| formula | space group | system | method | density of states within about 0.4 eV of the Fermi level [states/eV per atom] |
|---|---|---|---|---|
| trigonal HfS2Se2W | P3m1 | under an applied pressure of 2 GPa | vdW-DF-cx | 0.193 |